When Ir1 La2 Sr1 in #166 is calculated with r²SCAN, the states at Fermi level with spin-orbit coupling is 0.86 per eV per atom.

When Au3 Ga4 Sr2 Zn1 in #115 is calculated with r²SCAN, the states at Fermi level with spin-orbit coupling is 0.40 per eV per atom.

We ran r2SCAN+rVV10 on Br2 I2 Nb1 in #71 and found that its electrons per atom (filled shells, Nb 4d) is 3.9, its electrons per atom (filled shells, I 5p) is 5.1, its band centre from the valence band top (filled shells, I 5p) is -2.24 eV, its electrons per atom (filled shells, Br 4p) is 5.3 and its band centre from the valence band top (filled shells, Br 4p) is -2.41 eV.

When Mn1 Sb2 Zr6 in #189 is calculated with r²SCAN, the shear modulus is 57.2 GPa, the Young's modulus is 146 GPa, the Poisson ratio is 0.27, the density is 7.15 g/cm³, the hydrostatic bulk modulus is 105 GPa and the universal anisotropy index is 0.48.